| Crystal | Symmetry | Functional | Remark | Total magnetic moment per atom [μ_B/atom] |
|---|---|---|---|---|
| Sn16Zn15TcAs24N8 | P1 | r²SCAN | the magnetic order is undecided | 0.01 |
| tetragonal KAgSe | P4/nmm | HSE | - | 0.00 |
| monoclinic Co$_{23}$Rh$_{24}$IrAs$_{24}$ | Pm | r²SCAN | - | 0.28 |
| MgNb18Ga11 | C2 | r²SCAN | - | 0.00 |
| rhombohedral aluminum carbide | - | revTPSS | - | 0.00 |
| monoclinic CsYMo$_{2}$O$_{8}$ | P2/c | r²SCAN | - | 0.00 |
| Sr4GaSb | Pmn21 | r2SCAN+rVV10 | - | 0.00 |
| monoclinic Zr$_{2}$Mo$_{2}$C$_{3}$ | C2/m | r²SCAN | - | 0.00 |
| Cr2GaN | P63/mmc | r²SCAN | - | 0.00 |
| orthorhombic La$_{3}$Ag$_{4}$Si$_{4}$ | Immm | r²SCAN | - | 0.00 |
| orthorhombic CuNiPdO$_{4}$ | Imma | r2SCAN+U | the magnetic order is undecided | 0.00 |
| cubic ordered Mg$_{0.75}$Cd$_{0.25}$Se | P$\bar{4}$3m | r2SCAN+rVV10 | - | 0.00 |